We ran r²SCAN + SOC on NaTaBr6 (sodium tantalum bromide) (space group R-3) and found that its spin-splitting energy ΔE (VB) is 0.00 meV, its spin-splitting parameter α of the valence band is 0.00 eV Å, its CB spin splitting is 0.00 meV and its spin-splitting parameter α of the conduction band is 0.00 eV Å.
We ran DFT (r2SCAN) on Ti2TaPd9 (space group P4/mmm) and found that its ΔE_f is -0.55 eV/atom.
When SrNi6P2 (strontium nickel phosphide) (space group Cmmm) is calculated with DFT (r2SCAN), the compression modulus is 98 GPa.
When Ba2SmUS6 (space group P21/c) is calculated with r²SCAN+rVV10, the average volume per atom is 27.8 Å^3/atom.
We ran DFT (r2SCAN) on the Rb-Na-Tl compound RbNaTl4 (space group P6/mmm) and found that its minimum Tl–Tl interatomic distance is 3.04 angstrom, its nearest-neighbour bond length d(Na–Tl) is 3.47 angstrom and its nearest-neighbour bond length d(Rb–Tl) is 4.02 angstrom.
When NiPtZn6 (space group Fmmm) is calculated with DFT (r2SCAN), the reflectivity (450 nm) is 61 %, the reflectivity (550 nm) is 67 %, the reflectivity (633 nm) is 67 % and the reflectivity (650 nm) is 68 %.
When NaInThCl6 (sodium indium thorium chloride) (space group P-31c) is calculated with r²SCAN+rVV10 shifted to the HSE06 gap, the direct absorption edge (α = 1 μm⁻¹) is 4.66 eV, the calculated energy difference ΔE (absorption onset minus band gap) is 0.35 eV, the direct absorption edge (α = 10 μm⁻¹) is 4.91 eV, the direct contribution to the absorption coefficient at 589 nm is 0.00 per μm and the ideal solar cell efficiency η (thickness L = 0.5 μm, direct absorption) is 0.0 %.
When CsK4ReO6 (cesium potassium rhenium oxide) (space group C2/m) is calculated with DFT (r2SCAN), the effective mass m_n* for electrons 8° away from [10−1] is 1.1 m₀, the effective mass m_n* for electrons 7° away from [101] is 1.5 m₀ and the effective electron mass in the b direction is 2.9 m₀.
We ran r²SCAN+U on FePO4 (space group Cmcm) and found that its effective electron mass in the a direction is 4.1 m₀.
We ran r²SCAN+rVV10 on CdZn2Te3 (cadmium zinc telluride) (space group Cc) and found that its effective mass of electrons is 0.11 m₀.
We ran r²SCAN+rVV10 on FrAs4O6Br (space group P6/mmm) and found that its density-of-states mass of conduction electrons is 0.44 m₀, its conduction band effective density of states N_c at 300 K is 7.4e+18 per cm³, its energy difference between the first and second conduction bands is 0.15 eV, its hole mass is 1.2 m₀, its hole density-of-states effective mass is 4.4 m₀ and its effective DOS N_v (T = 300 K) is 2.3e+20 per cm³.
We ran DFT (r2SCAN) on Fr3ThF7 (space group Cm) and found that its effective electron mass in the b direction is 0.47 m₀, its electron effective mass along a direction 3° from [001] is 0.50 m₀ and its CB effective mass m_e* at 3° from the a* direction is 0.57 m₀.
We ran DFT (r2SCAN) on La5Sn3Se (lanthanum tin selenide) (space group P63/mcm) and found that its Fermi-level density of states is 0.47 per eV per atom.
We ran DFT (r2SCAN) on MoMnRhSi (molybdenum manganese rhodium silicide) (space group F-43m) and found that its d ln μ/d ln V of the magnetic moment μ is 1.63 and its bulk modulus B is 213 GPa.
We ran r²SCAN+rVV10 on Sr3In2Cl8 (strontium indium chloride) (space group C2/m) and found that its effective mass of electrons is 0.64 m₀.
We ran r²SCAN+rVV10 shifted to the HSE06 gap on Cs2Sn2O3 (cesium tin oxide) (space group Pnma) and found that its n_∞ is 1.96, its high-frequency dielectric constant ε_∞ is 3.86, its n at 589 nm is 2.06, its birefringence in the long-wavelength limit is 0.064, its 589 nm birefringence is 0.087 and its Abbe coefficient is 13.
When the Co-Be compound CoBe12 (space group I4/mmm) is calculated with DFT (r2SCAN), the shear modulus μ is 120 GPa, the elastic modulus is 277 GPa, the Poisson's ratio σ is 0.15, the density is 2.67 g/cm3, the bulk modulus B is 133 GPa and the universal anisotropy is 0.28. Experimentally, CoBe12 (I4/mmm) has a density of 2.493 g/cm³ (X-ray density).
We ran DFT (r2SCAN) on the Sc-V-Pd compound ScVPd6 (space group P4/mmm) and found that its elastic constant C11 is 236 GPa, its elastic constant C12 is 140 GPa, its elastic constant C13 is 138 GPa, its elastic constant C33 is 234 GPa, its elastic constant C44 is 100 GPa and its elastic constant C66 is 104 GPa.
When La2Pt3GeSi4 (space group P-4m2) is calculated with hybrid DFT (HSE06), the calculated bandgap energy is 0.00 eV.
We ran DFT (r2SCAN) on LaRhSi (space group P213) and found that its reflectivity (450 nm) is 45 %, its reflectivity (550 nm) is 52 %, its reflectivity (633 nm) is 57 % and its reflectivity (650 nm) is 57 %.
We ran DFT (r2SCAN) on the Sr-Au-Zn-Al compound Sr2Au4ZnAl3 (space group P-4m2) and found that its absorptive part of the interband relative permittivity at 0.5 eV is 86, its absorptive part of the interband relative permittivity at 0.75 eV is 53, its absorptive part of the interband relative permittivity at 1 eV is 36, its absorptive part of the interband relative permittivity at 1.25 eV is 29, its absorptive part of the interband relative permittivity at 1.5 eV is 25 and its absorptive part of the interband relative permittivity at 2 eV is 15.
When CsCuAm2S4 (cesium copper americium sulfide) (space group Cmcm) is calculated with r²SCAN+rVV10, the average volume per atom is 24.8 Å^3/atom.
When HgScNpO6 (mercury scandium neptunium oxide) (space group P312) is calculated with DFT (r2SCAN), the density-of-states mass of conduction electrons is 14 m₀, the conduction band effective density of states N_c at 300 K is 1.4e+21 per cm³, the energy difference between the first and second conduction bands is 0.22 eV, the hole mass is 3.4 m₀, the hole density-of-states effective mass is 5.7 m₀ and the effective DOS N_v (T = 300 K) is 3.5e+20 per cm³.
When SrCaCuGeSi2 (space group Fmmm) is calculated with DFT (r2SCAN), the average Bader charge of Sr is 1.36 e, the average Bader charge of Ca is 1.43 e, the average Bader charge of Cu is -0.51 e, the average Bader charge of Ge is -0.99 e and the average Bader charge of Si is -0.64 e.